Simulation summary

With rev-vdW-DF2, we obtain for CH2P4 [P1, No. 1] a volume per atom of 18 Å3/atom.